First-principles data

When a defect pair of a Zn-site vacancy and a Zn-site vacancy in monoclinic InGaZnO$_4$ (indium gallium zinc oxide) [P2/m] (cation-ordered phase, lowest-total-energy configuration at each defect charge) is calculated with DD-r2SCAN (remark: the supercell may bias an open shell's anisotropy; not checked against measurements), the lowest principal elastic dipole moment at charge -1 and E$_F$ = E$_v$ (positive sign: defect expands the lattice) is -8.3 eV, the intermediate principal component of the defect elastic dipole in charge state -1, Fermi energy at the valence-band maximum, positive for a defect that expands the host is 5.3 eV and the P$_{max}$(q = -1, E$_F$ = E$_{VBM}$), largest eigenvalue of the elastic dipole tensor (positive = expansion) is 6.1 eV.
We ran r2SCAN+rVV10 on the reaction [C5H13O2Si]* + Ru(chd)(CO)3 → [C5H13O2Si]Ru(chd)(CO)2* + CO (Ru(chd)(CO)3 = tricarbonyl(1,3-cyclohexadiene)ruthenium) at a full inhibitor layer of trimethoxy(propyl)silane (bound by Si(nPr)(OMe)3 + H* → SiC5H13O2* + CH4O; 2.8 per nm²) on amorphous SiO$_2$ with 4.1×10¹⁴ OH/cm² (simulation cell cross-section 1.45 nm²) (remark: not checked against measurements; an unconfirmed saddle; one patch of a glass that a learned potential made; the slab has a lower form) and found that its ΔE$_{TS}$ (vs. separated reactants) is 1.41 eV and its activation barrier from the adsorbed state is 2.02 eV.